We ran r2SCAN+rVV10 on GaN(10-10):NH₂,H (one NH₂ per top Ga, one H per top N) + 2.0 HCl nm⁻² (0.99 nm² surface cell) and found that its mean Bader charge before modification of surface N bonded to 1 H of the added atoms is -1.31 e and its Q_Bader (mean, after modification) of surface N bonded to 1 added H is -1.28 e.
When pristine rutile GeO₂(110) after adsorption of 2.8 HCl/nm² (1.07 nm² surface cell) is calculated with r2SCAN+rVV10 (remark: sensitive to the slab's thickness), the mean Bader charge before modification of surface O bonded to 1 H of the added atoms is -1.23 e, the Q_Bader (mean, after modification) of surface O bonded to 1 added H is -1.25 e, the avg. O-Ge back bond length, surface before modification, intact bonds, surface O with 1 added H is 1.787 angstrom and the d_bb(O–Ge), mean over intact back bonds, after modification, surface O bonded to 1 added H is 1.916 angstrom.
We ran r2SCAN+rVV10 on a hydroxylated tetragonal SrTiO₃(001) surface with SrO termination in reconstructed form, carrying OH that bridge two Sr and lattice OH, after 1.7 HCl per nm² have adsorbed (1.21 nm² surface cell) (remark: a rebuilt layer, which a real surface needn't reach) and found that its mean Bader charge before modification of surface O bonded to 1 H of the added atoms is -1.33 e, its Q_Bader (mean, after modification) of surface O bonded to 1 added H is -1.26 e, its avg. O-Sr back bond length, surface before modification, intact bonds, surface O with 1 added H is 2.533 angstrom and its d_bb(O–Sr), mean over intact back bonds, after modification, surface O bonded to 1 added H is 2.619 angstrom.
We ran r2SCAN+rVV10 on initially bare ZrN(100) with 9.5 N per nm² removed and 2 O put in place of each (0.84 nm² surface cell) (remark: a rebuilt layer, which a real surface needn't reach; the slab may be too thin) and found that its ⟨q_Bader⟩ before modification, lifted surface Zr bonded to 5 added O is 1.99 e and its post-modification mean Bader charge, lifted surface Zr bonded to 5 added O is 2.60 e.
We ran r2SCAN+rVV10 on H-passivated 4H-SiC(0001), one H per surface Si, after H→Cl exchange of 9.2 atoms per nm² (0.98 nm² surface cell) (remark: a rebuilt layer, which a real surface needn't reach; on the hexagonally stacked one of this polytype's two terraces) and found that its mean Bader charge before modification of surface Si bonded to 1 Cl of the added atoms is 2.87 e, its Q_Bader (mean, after modification) of surface Si bonded to 1 added Cl is 2.92 e, its avg. Si-C back bond length, surface before modification, intact bonds, surface Si with 1 added Cl is 1.879 angstrom and its d_bb(Si–C), mean over intact back bonds, after modification, surface Si bonded to 1 added Cl is 1.876 angstrom.
We ran r2SCAN+rVV10 on the (010) face of orthorhombic NiSi (Pnma, b shortest), initially bare, with oxygen adsorbed at an areal density of 7.1 atoms nm⁻² (1.13 nm² surface cell) (remark: a rebuilt layer, which a real surface needn't reach; the starting surface has a lower form) and found that its mean Bader charge before modification of surface Si bonded to 1 O of the added atoms is 0.28 e, its Q_Bader (mean, after modification) of surface Si bonded to 1 added O is 1.27 e, its average bond length d_avg of unbroken back bonds to Ni and Si (pre-modification, surface Si that bonds to 1 added O) is 2.354 angstrom and its mean back-bond length after the modification step for surface silicon bearing 1 added O (intact bonds to nickel and silicon only) is 2.334 angstrom.
We ran r2SCAN+rVV10 on O-covered buckled-dimer Si₀.₅Ge₀.₅(100)-p(2×2) (1.6 O per nm², starting from the bare surface) (1.23 nm² surface cell) (remark: a rebuilt layer, which a real surface needn't reach; one random arrangement of the alloy) and found that its mean Bader charge before modification of surface Si bonded to 2 O of the added atoms is 0.06 e, its Q_Bader (mean, after modification) of surface Si bonded to 2 added O is 1.44 e, its average bond length d_avg of unbroken back bonds to Ge and Si (pre-modification, surface Si that bonds to 2 added O) is 2.426 angstrom and its mean back-bond length after the modification step for surface silicon bearing 2 added O (intact bonds to germanium and silicon only) is 2.417 angstrom.
When initially bare monoclinic WO3(001), after replacing 5.5 O per nm² by 2 Cl each (1.08 nm² cell) is calculated with r2SCAN+rVV10 (remark: a rebuilt layer, which a real surface needn't reach), the ⟨q_Bader⟩ before modification, lifted surface W bonded to 5 added Cl is 3.12 e, the post-modification mean Bader charge, lifted surface W bonded to 5 added Cl is 2.62 e, the mean d(W–O) of intact back bonds before modification (lifted surface W bearing 5 added Cl) is 1.873 angstrom and the average length of the remaining back bonds to O on the modified surface, for lifted surface W binding 5 added Cl is 1.751 angstrom.